harmonic transition-state theory on optB88-vdW//rev-vdW-DF2 gives the reaction Mo(CO)2* → Mo(CO)* + CO* on Mo(110) precovered with 10.7 N per nm² (1.12 nm² cell) (remark: the same calculation in rev-vdW-DF2 missed its lab check on clean surfaces' barriers; the surface itself rearranges; the layer has a lower arrangement that the search missed; the barrier may be too high, as the path starts above the reactants' lowest state; the layer rearranges into a higher form than its reference, and a lower one may exist) a log10 of the forward rate coefficient in s⁻¹ at 200 °C of -3.2, a log10 of the forward rate coefficient in s⁻¹ at 300 °C of -0.4, a log10 of the forward rate coefficient in s⁻¹ at 400 °C of 1.5 and a log₁₀(k_−1/s⁻¹), reverse step, per site with θ = 1 for each reacting adsorbate, T = 300 °C of -5.1.
harmonic transition-state theory on RPBE//rev-vdW-DF2 gives the reaction OH* → H* + O* on Mo/Si-terminated tetragonal MoSi2(110) a log10 of the forward rate coefficient in s⁻¹ at 200 °C of 6.3, a log10 of the forward rate coefficient in s⁻¹ at 300 °C of 7.4, a log10 of the forward rate coefficient in s⁻¹ at 400 °C of 8.3 and a log₁₀(k_−1/s⁻¹), reverse step, per site with θ = 1 for each reacting adsorbate, T = 300 °C of 3.2.
harmonic transition-state theory on RPBE//rev-vdW-DF2 gives HCOOH* → HCOO* + H* on Rh(211) a log10 of the forward rate coefficient in s⁻¹ at 200 °C of 8.4, a log10 of the forward rate coefficient in s⁻¹ at 300 °C of 9.1, a log10 of the forward rate coefficient in s⁻¹ at 400 °C of 9.7, a log₁₀(k_−1/s⁻¹), reverse step, per site with θ = 1 for each reacting adsorbate, T = 300 °C of 2.2 and a log10 of the reactive sticking coefficient at 300 °C of -4.0.
harmonic transition-state theory on RPBE//rev-vdW-DF2 predicts that the elementary step *CH₃NH → *CH₂NH + *H on the Si/Ti-terminated (131) facet of TiSi₂ (C54 structure, a < b < c) (remark: the barrier may be too low, as DFT didn't follow the whole path) has a log10 of the forward rate coefficient in s⁻¹ at 200 °C of 1.1, a log10 of the forward rate coefficient in s⁻¹ at 300 °C of 3.1, a log10 of the forward rate coefficient in s⁻¹ at 400 °C of 4.5 and a log₁₀(k_−1/s⁻¹), reverse step, per site with θ = 1 for each reacting adsorbate, T = 300 °C of 6.0.
harmonic transition-state theory on optB88-vdW//rev-vdW-DF2 predicts that the reaction H2O* + O* → 2 OH* on Ni-terminated δ-Ni2Si(100) (axes b < a < c) (remark: the same calculation in rev-vdW-DF2 missed its lab check on barriers) has a log10 of the forward rate coefficient in s⁻¹ per surface site at 200 °C, for unit coverages of the reactants of 9.0, a log10 of the forward rate coefficient in s⁻¹ per surface site at 300 °C, for unit coverages of the reactants of 9.3, a log10 of the forward rate coefficient in s⁻¹ per surface site at 400 °C, for unit coverages of the reactants of 9.6 and a log₁₀(k_−1/s⁻¹), reverse step, per site with θ = 1 for each reacting adsorbate, T = 300 °C of 7.3.
harmonic transition-state theory on r2SCAN+rVV10//rev-vdW-DF2 gives cyclo[CH(CH₂CH₃)CH₂CH₂CH₂CH₂](ads) → cyclo[C(CH₂CH₃)CH₂CH₂CH₂CH₂](ads) + H(ads) on the mixed Ru/Si-terminated (110) surface of CsCl-structured RuSi (remark: the same calculation in rev-vdW-DF2 missed its lab check on barriers) a log10 of the forward rate coefficient in s⁻¹ at 200 °C of -1.9, a log10 of the forward rate coefficient in s⁻¹ at 300 °C of 0.6, a log10 of the forward rate coefficient in s⁻¹ at 400 °C of 2.3, a log₁₀(k_−1/s⁻¹), reverse step, per site with θ = 1 for each reacting adsorbate, T = 300 °C of 6.8 and a log10 of the reactive sticking coefficient at 300 °C of -9.0.
harmonic transition-state theory on RPBE//rev-vdW-DF2 gives the elementary step *CH₂C(O)CHCC → *CH₂CCHCC + *O over Sc/Si-terminated ScSi(010) (lattice parameters ordered c < a < b) a log10 of the forward rate coefficient in s⁻¹ at 200 °C of -2.7, a log10 of the forward rate coefficient in s⁻¹ at 300 °C of 0.1 and a log10 of the forward rate coefficient in s⁻¹ at 400 °C of 2.1.
harmonic transition-state theory on optB88-vdW//rev-vdW-DF2 gives the reaction CH3CHCHC* → CH2CHCHC* + H* on Al-terminated Al3Ti(110) (remark: the same calculation in rev-vdW-DF2 missed its lab check on barriers) a log10 of the forward rate coefficient in s⁻¹ at 200 °C of 1.1, a log10 of the forward rate coefficient in s⁻¹ at 300 °C of 3.1, a log10 of the forward rate coefficient in s⁻¹ at 400 °C of 4.5 and a log₁₀(k_−1/s⁻¹), reverse step, per site with θ = 1 for each reacting adsorbate, T = 300 °C of 5.5.
harmonic transition-state theory on RPBE//rev-vdW-DF2 gives the reaction NbH2(Cp)* → NbH(Cp)* + H* on Si-terminated NbSi2(10-12) (remark: the surface itself rearranges) a log10 of the forward rate coefficient in s⁻¹ at 200 °C of 12.7, a log10 of the forward rate coefficient in s⁻¹ at 300 °C of 12.8 and a log10 of the forward rate coefficient in s⁻¹ at 400 °C of 12.8.
harmonic transition-state theory on r2SCAN+rVV10//rev-vdW-DF2 gives the reaction Ru(PF3)* → Ru* + PF3* on Ru(0001) precovered with 5.9 CO per nm² (1.02 nm² cell) (remark: the same calculation in rev-vdW-DF2 missed its lab check on clean surfaces' barriers) a log10 of the forward rate coefficient in s⁻¹ at 200 °C of 10.2, a log10 of the forward rate coefficient in s⁻¹ at 300 °C of 10.6, a log10 of the forward rate coefficient in s⁻¹ at 400 °C of 10.8 and a log₁₀(k_−1/s⁻¹), reverse step, per site with θ = 1 for each reacting adsorbate, T = 300 °C of 9.1.
harmonic transition-state theory on RPBE//rev-vdW-DF2 gives NH₂CH₂CH₂NH₂(ads) → NH₂CH₂CH₂NH(ads) + H(ads) on NiAl(110) with mixed Al/Ni termination a log10 of the forward rate coefficient in s⁻¹ at 200 °C of 4.3, a log10 of the forward rate coefficient in s⁻¹ at 300 °C of 5.8, a log10 of the forward rate coefficient in s⁻¹ at 400 °C of 6.8, a log₁₀(k_−1/s⁻¹), reverse step, per site with θ = 1 for each reacting adsorbate, T = 300 °C of 6.7 and a log10 of the reactive sticking coefficient at 300 °C of -8.2.
harmonic transition-state theory on RPBE//rev-vdW-DF2 predicts that CH₃C(CH₃)N* → CH₃C(CH₂)N* + H* on W(110) has a log10 of the forward rate coefficient in s⁻¹ at 200 °C of 7.3, a log10 of the forward rate coefficient in s⁻¹ at 300 °C of 8.3, a log10 of the forward rate coefficient in s⁻¹ at 400 °C of 9.0 and a log₁₀(k_−1/s⁻¹), reverse step, per site with θ = 1 for each reacting adsorbate, T = 300 °C of 2.6.
harmonic transition-state theory on optB88-vdW//rev-vdW-DF2 predicts that Al(CH₃)ClF* → AlClF* + CH₃* on Al/Ir-terminated IrAl(110) (remark: the same calculation in rev-vdW-DF2 missed its lab check on barriers; an earlier saddle may be higher) has a log10 of the forward rate coefficient in s⁻¹ at 200 °C of 8.5, a log10 of the forward rate coefficient in s⁻¹ at 300 °C of 9.2, a log10 of the forward rate coefficient in s⁻¹ at 400 °C of 9.8, a log₁₀(k_−1/s⁻¹), reverse step, per site with θ = 1 for each reacting adsorbate, T = 300 °C of 8.0 and a log10 of the reactive sticking coefficient at 300 °C of 0.0.
harmonic transition-state theory on optB88-vdW//rev-vdW-DF2 gives the reaction Ir(CH2CHCHCH2)(Cp)* + O* → Ir(Cp)* + CH2CHCH(CH2)O* on Ir(111) (remark: the same calculation in rev-vdW-DF2 missed its lab check on barriers; the path may rise further; only an estimate, as no saddle converged) a log10 of the forward rate coefficient in s⁻¹ per surface site at 200 °C, for unit coverages of the reactants of 4.8, a log10 of the forward rate coefficient in s⁻¹ per surface site at 300 °C, for unit coverages of the reactants of 6.3, a log10 of the forward rate coefficient in s⁻¹ per surface site at 400 °C, for unit coverages of the reactants of 7.3 and a log₁₀(k_−1/s⁻¹), reverse step, per site with θ = 1 for each reacting adsorbate, T = 300 °C of -16.7.
harmonic transition-state theory on RPBE//rev-vdW-DF2 gives HCHO(ads) → HCO(ads) + H(ads) on Al₃Sc(111) with mixed Al/Sc termination a log10 of the forward rate coefficient in s⁻¹ at 200 °C of 4.0, a log10 of the forward rate coefficient in s⁻¹ at 300 °C of 5.6, a log10 of the forward rate coefficient in s⁻¹ at 400 °C of 6.7, a log₁₀(k_−1/s⁻¹), reverse step, per site with θ = 1 for each reacting adsorbate, T = 300 °C of 8.5 and a log10 of the reactive sticking coefficient at 300 °C of -0.2.
harmonic transition-state theory on rev-vdW-DF2 gives the reaction Co(CO)2* → Co(CO)* + CO* on Al/Co-terminated CoAl(110) (remark: this method missed its lab check on barriers) a log10 of the forward rate coefficient in s⁻¹ at 200 °C of 7.1, a log10 of the forward rate coefficient in s⁻¹ at 300 °C of 8.1, a log10 of the forward rate coefficient in s⁻¹ at 400 °C of 8.9 and a log₁₀(k_−1/s⁻¹), reverse step, per site with θ = 1 for each reacting adsorbate, T = 300 °C of 8.3.
harmonic transition-state theory on rev-vdW-DF2 gives the splitting of adsorbed cyclo[CH(SiI₃)CHCHCHCH] into surface-bound cyclopentadienyl and SiI₃ on the silicon-terminated (210) face of TiSi (lattice constants b < c < a) (remark: this method missed its lab check on barriers; close to its periodic image, so may depend on the cell's size) a log10 of the forward rate coefficient in s⁻¹ at 200 °C of 6.6, a log10 of the forward rate coefficient in s⁻¹ at 300 °C of 7.6, a log10 of the forward rate coefficient in s⁻¹ at 400 °C of 8.2 and a log10 of the reactive sticking coefficient at 300 °C of 0.0.
harmonic transition-state theory on optB88-vdW//rev-vdW-DF2 predicts that H loss from cyclo[C(CH₂CH₃)CH₂CH₂CH₂CH₂]* to the surface, giving cyclo[C(CH₂CH₃)CH₂CH₂CH₂CH]* + H*, on Co(0001) (remark: the same calculation in rev-vdW-DF2 missed its lab check on barriers) has a log10 of the forward rate coefficient in s⁻¹ at 200 °C of 10.4, a log10 of the forward rate coefficient in s⁻¹ at 300 °C of 10.8, a log10 of the forward rate coefficient in s⁻¹ at 400 °C of 11.1 and a log₁₀(k_−1/s⁻¹), reverse step, per site with θ = 1 for each reacting adsorbate, T = 300 °C of 4.3.
harmonic transition-state theory on optB88-vdW//rev-vdW-DF2 gives the reaction Ta(NH2)Br* → Ta(HBr)(NH)* on N-terminated ε-TaN(10-11) (remark: the same calculation in rev-vdW-DF2 missed its lab check on barriers; only an estimate, as no saddle converged) a log10 of the forward rate coefficient in s⁻¹ at 200 °C of -13.0, a log10 of the forward rate coefficient in s⁻¹ at 300 °C of -8.2, a log10 of the forward rate coefficient in s⁻¹ at 400 °C of -4.8 and a log10(k_−1/s⁻¹), reverse step, T = 300 °C of 8.4.
harmonic transition-state theory on r2SCAN+rVV10//rev-vdW-DF2 predicts that the surface reaction CH₃NH₂(a) → CH₃(a) + NH₂(a) on ZrSi₂(021) terminated by Si (cell with c < a < b) (remark: the same calculation in rev-vdW-DF2 missed its lab check on barriers) has a log10 of the forward rate coefficient in s⁻¹ at 200 °C of 1.3, a log10 of the forward rate coefficient in s⁻¹ at 300 °C of 3.6, a log10 of the forward rate coefficient in s⁻¹ at 400 °C of 5.3, a log₁₀(k_−1/s⁻¹), reverse step, per site with θ = 1 for each reacting adsorbate, T = 300 °C of -15.1 and a log10 of the reactive sticking coefficient at 300 °C of -3.9.
harmonic transition-state theory on RPBE//rev-vdW-DF2 predicts that the surface step AlH₂(N(CH₃)₃)* → AlH(N(CH₃)₃)* + H* on the Cu(111) surface has a log10 of the forward rate coefficient in s⁻¹ at 200 °C of 12.6, a log10 of the forward rate coefficient in s⁻¹ at 300 °C of 12.7, a log10 of the forward rate coefficient in s⁻¹ at 400 °C of 12.8 and a log₁₀(k_−1/s⁻¹), reverse step, per site with θ = 1 for each reacting adsorbate, T = 300 °C of 11.9.
harmonic transition-state theory on rev-vdW-DF2 gives *CH₃OH → *CH₃O + *H on CoSi₂(111) (Si-terminated) (remark: this method missed its lab check on barriers) a log10 of the forward rate coefficient in s⁻¹ at 200 °C of 10.9, a log10 of the forward rate coefficient in s⁻¹ at 300 °C of 11.2, a log10 of the forward rate coefficient in s⁻¹ at 400 °C of 11.4, a log₁₀(k_−1/s⁻¹), reverse step, per site with θ = 1 for each reacting adsorbate, T = 300 °C of 4.4 and a log10 of the reactive sticking coefficient at 300 °C of -0.6.
harmonic transition-state theory on r2SCAN+rVV10//rev-vdW-DF2 gives CH₃NH₂(ads) → CH₂NH₂(ads) + H(ads) on CoSi(100) with mixed Co/Si termination (remark: the same calculation in rev-vdW-DF2 missed its lab check on barriers; the slab's lower magnetic state isn't used) a log10 of the forward rate coefficient in s⁻¹ at 200 °C of 2.1, a log10 of the forward rate coefficient in s⁻¹ at 300 °C of 3.9, a log10 of the forward rate coefficient in s⁻¹ at 400 °C of 5.1, a log₁₀(k_−1/s⁻¹), reverse step, per site with θ = 1 for each reacting adsorbate, T = 300 °C of 6.9 and a log10 of the reactive sticking coefficient at 300 °C of -0.1.
harmonic transition-state theory on r2SCAN+rVV10//rev-vdW-DF2 predicts that the fragmentation of the adsorbed aluminum amidinate Al(Me-amd)(C₂H₅)₂ into adsorbed Al(Me-amd)(C₂H₅) and adsorbed C₂H₅ on RhAl(110) terminated by a plane of aluminum and rhodium atoms (Me-amd: N,N'-dimethylacetamidinate) (remark: the same calculation in rev-vdW-DF2 missed its lab check on barriers) has a log10 of the forward rate coefficient in s⁻¹ at 200 °C of 10.4, a log10 of the forward rate coefficient in s⁻¹ at 300 °C of 10.9, a log10 of the forward rate coefficient in s⁻¹ at 400 °C of 11.2, a log₁₀(k_−1/s⁻¹), reverse step, per site with θ = 1 for each reacting adsorbate, T = 300 °C of 7.2 and a log10 of the reactive sticking coefficient at 300 °C of 0.0.